Calculated properties

intermetallic Ti₂Ni₃Bi₃ in Cc, No. 9 by r²SCAN+rVV10 => total magnetic moment per atom 0.00 μB per atom
Mn₂ZnGaGe₂ (manganese zinc gallium germanide) in P4mm, No. 99 by r²SCAN => total magnetic moment per atom 1.09 μB per atom